PET-OMat-S (machine-learned potential) predicts that Li2UBr6 [C2/m] has an E_form of -1.57 eV/atom.
SevenNet-0+D3(BJ) (machine-learned potential) predicts that the monoclinic Na2Cu2ZrS4 (001) surface [C2/m] (13.0 Å thick) has a surface energy σ of 0.50 J m-2.
HISS predicts that a sheet of GeAsSe [C2/m] (5 layers) has a theoretical band gap Eg of 1.42 eV.
r2SCAN+rVV10 predicts that orthorhombic GeSb2Te4 [Pbam] has an E_form of -0.03 eV/atom. Measurements on GeSb2Te4 (phase not stated) find a formation enthalpy of -92 kJ/mol, or -0.136 eV/atom.